1. InGaZnO4 in a low-density amorphous state at 5.53 g/cm³, Zn atom (bonded to 4 O; 3.97 Å from the defect) at an O vacancy (charge 0; the missing O was bonded to 2 In and 1 Ga; nearest metals Ga at 1.8 Å, In at 1.8 Å, In at 2.7 Å, Ga at 2.9 Å and Zn at 3.3 Å): HSE06 on r²SCAN geometries (remark: such values missed their lab check; a learned potential made the glass) nuclear quadrupole coupling constant C_Q of ⁶⁷Zn -29.2 MHz